First-principles data

Sr5SeS4 (C2/m), (101) surface, ending in Sr5SeS4 over Sr5SeS4
functional: r2SCAN+rVV10
calculated surface gap: 2.63 eV

HfTiO4 (I41/a), (101) surface, ending in O over Hf
functional: r²SCAN
calculated surface gap: 3.43 eV